Calculated properties

Compound & Space group & System & Theory & Remark & Result \\
\hline
Ag3SH2 & Immm & - & MGGAC & - & density of states within about 0.2 eV of the Fermi energy 0.111 states/eV per atom \\
SrMg2InGe & I4mm & - & DFT-PBEsol & - & density of states within about 0.2 eV of the Fermi energy 0.276 states/eV per atom \\
Ru3Mo3Ni2 & P4mm & on the lattice of W3Mo3Ni2 & MS0 & - & density of states within about 0.2 eV of the Fermi energy 0.684 states/eV per atom \\
intermetallic TiRu2Pt & P4/mmm & - & DFT-r2SCAN & - & density of states within about 0.2 eV of the Fermi energy 0.967 states/eV per atom; Fermi-surface average of v_F 4.312 10⁵ m/s \\
LiIr2CuO6 (lithium iridium copper oxide) & R3 & - & DFT (LDA) & - & density of states within about 0.2 eV of the Fermi energy 0.557 states/eV per atom \\
LiCo3C (lithium cobalt carbide) & Pm-3m & - & AM05 & - & density of states within about 0.2 eV of the Fermi energy 0.989 states/eV per atom; near-E_F spin polarization -81.99 %; largest single-site spin moment (m_max) 0.701 μB \\
ordered Hf0.5Ti0.5Zr2Si2 & P4/m & - & r²SCAN+SOC & - & density of states within about 0.2 eV of the Fermi energy 0.820 states/eV per atom \\
intermetallic BaPb5 & P6/mmm & at the lattice parameters of BaSn5 & mBEEF & doubtful & density of states within about 0.2 eV of the Fermi energy 0.429 states/eV per atom \\
NiIr2Se4 (nickel iridium selenide) & C2/m & - & optB88-vdW & - & density of states within about 0.2 eV of the Fermi energy 0.772 states/eV per atom \\
intermetallic V3Ag2 & I4/mmm & - & DFT-r2SCAN & - & density of states within about 0.2 eV of the Fermi energy 0.745 states/eV per atom; VRH shear modulus G 48.24 GPa; modulus of elasticity (Hill average) 130.1 GPa; second-order elastic constant C11 240.9 GPa; second-order elastic constant C12 96.74 GPa; second-order elastic constant C13 120.9 GPa \\
intermetallic Ta2Pt3 & P3m1 & 12 GPa & DFT-r2SCAN & - & density of states within about 0.2 eV of the Fermi energy 0.732 states/eV per atom \\
Co3Pd4Ni & Pmm2 & -1% uniaxial strain along [010] & DFT-HSE06 & - & density of states within about 0.2 eV of the Fermi energy 0.391 states/eV per atom; near-E_F spin polarization -49.62 %; largest single-site spin moment (m_max) 2.439 μB \\
LaScPtFeZn4 & Amm2 & - & DFT-PBEsol & - & density of states within about 0.2 eV of the Fermi energy 0.678 states/eV per atom; near-E_F spin polarization -31.96 %; largest single-site spin moment (m_max) 1.856 μB \\
intermetallic Ba2Li6In & P-3m1 & uniaxial strain ε = +3% along [0001] & DFT-r2SCAN & doubtful: the k-mesh, or the interpolation on it, may be too coarse & density of states within about 0.2 eV of the Fermi energy 0.494 states/eV per atom \\
CaCuZn2Se4 (calcium copper zinc selenide) & I-42m & - & vdW-DF-C09 & doubtful: the average over energy may be far from the value at the Fermi level itself, and can even change the other way & density of states within about 0.2 eV of the Fermi energy 0.968 states/eV per atom \\
intermetallic Ag5CoSn2 & R3m & - & MS-PBEl & - & density of states within about 0.2 eV of the Fermi energy 0.290 states/eV per atom; near-E_F spin polarization -20.24 %; largest single-site spin moment (m_max) 1.797 μB \\
intermetallic LaGa2 & P6/mmm & uniaxial strain ε = +2% along [1-100] & SG4 & - & density of states within about 0.2 eV of the Fermi energy 0.552 states/eV per atom; Fermi-surface average of v_F 4.596 10⁵ m/s; ΔE vs. the undeformed cell 3.990 meV/atom; stress along the uniaxial loading direction (positive for tension) 2.939 GPa \\
intermetallic Y3NiAg2 & P4/mmm & - & DFT-HSE06 & - & density of states within about 0.2 eV of the Fermi energy 0.529 states/eV per atom \\
V4AlB5 (vanadium aluminum boride) & Amm2 & - & OFR2 & - & density of states within about 0.2 eV of the Fermi energy 0.469 states/eV per atom \\
Ni3Sb (nickel antimonide) & P63/mmc & - & MS1 & - & density of states within about 0.2 eV of the Fermi energy 0.723 states/eV per atom \\
intermetallic CaLaAg & I4mm & - & DFT-r2SCAN & - & density of states within about 0.2 eV of the Fermi energy 1.214 states/eV per atom; Fermi-surface average of v_F 2.961 10⁵ m/s \\
Ge2Si2C & Imm2 & 8 GPa & GFN1-xTB (tight binding) & - & density of states within about 0.2 eV of the Fermi energy 0.111 states/eV per atom \\
intermetallic Sc5Ni & C2/m & - & DFT-HSE06 & - & density of states within about 0.2 eV of the Fermi energy 0.893 states/eV per atom \\
intermetallic NbW5Mo & Fmm2 & ε_biax = +2.25% in the (001) plane, all other strains zero & HSE03 & - & density of states within about 0.2 eV of the Fermi energy 0.358 states/eV per atom \\
Cu2InBi2 & P21/m & on the lattice of Au2InBi2 & WC & doubtful & density of states within about 0.2 eV of the Fermi energy 0.412 states/eV per atom \\
MgScTa & I4mm & on the lattice of MgScZr & DFT-PBEsol & - & density of states within about 0.2 eV of the Fermi energy 0.967 states/eV per atom; Fermi-surface average of v_F 2.740 10⁵ m/s; second-order elastic constant C11 99.62 GPa; second-order elastic constant C12 -3.15 GPa; second-order elastic constant C13 56.69 GPa; second-order elastic constant C33 28.23 GPa \\
Si4C3Ge & Pm & +1.2% shear, axes [100] and [010] & DFT-PBEsol & - & density of states within about 0.2 eV of the Fermi energy 0.134 states/eV per atom; ΔE vs. the undeformed cell 0.556 meV/atom; shear stress τ 1.180 GPa \\
GdRuGe2 (gadolinium ruthenium germanide) & P21/m & - & DFT-PBEsol & - & density of states within about 0.2 eV of the Fermi energy 0.437 states/eV per atom; near-E_F spin polarization -18.64 %; largest single-site spin moment (m_max) 6.782 μB \\
intermetallic NbCo3NiAg & R3m & 6 GPa & DFT-r2SCAN & - & density of states within about 0.2 eV of the Fermi energy 0.782 states/eV per atom; near-E_F spin polarization -31.84 %; largest single-site spin moment (m_max) 1.598 μB \\
C11b MoGe2 & - & uniaxial strain ε = +1.6% along [110] & DFT (LDA) & - & density of states within about 0.2 eV of the Fermi energy 0.243 states/eV per atom; Fermi-surface average of v_F 3.782 10⁵ m/s \\
MoN & P63/mmc & - & WC & - & density of states within about 0.2 eV of the Fermi energy 0.391 states/eV per atom \\
MgHg2ZnO4 & Pmm2 & on the lattice of MgCd2ZnO4 & MGGAC & - & density of states within about 0.2 eV of the Fermi energy 0.104 states/eV per atom \\